diffusion of the Al vacancy along the Σ5 (310)[001] symmetric tilt grain boundary in θ-CuAl2 | GGA-PBEsol (remark: not checked against measurements) | barrier height for diffusive migration along [001] 0.33 eV | barrier height for diffusive migration along [1-30] 1.47 eV | migration barrier along the easiest direction, referenced to bulk -0.19 eV | migration barrier in the easiest direction minus the bulk's, plus the segregation energy -1.06 eV